| Compound | Case | Theory | Remark | Isotropic ⁶⁹Ga hyperfine coupling a [MHz] | Axial ⁶⁹Ga hyperfine coupling b (A∥ = a + 2b) [MHz] |
|---|---|---|---|---|---|
| alpha-GaN | point defect Re_Ga, charge +1, spin 1/2, about Cs symmetry, nucleus: Ga with 4 N at 1.93 to 1.97 Å, 3.15 Å from the atom with the most spin | DD-PBE0 on HSE06 geometries | the isotropic part lacks core polarization | -7.93 | 0.50 |
| monoclinic Ga2O3 | point defect W_Ga, charge +1, spin 1, on the Ga site with 6 O at a mean 2.00 Å, about C1 symmetry, nucleus: Ga with 6 O at 1.91 to 2.13 Å, 3.13 Å from the atom with the most spin | r2SCAN on HSE06 geometries | the isotropic part lacks core polarization; in a test radical the isotropic part was over 25% off the all-electron value | 123 | 1.46 |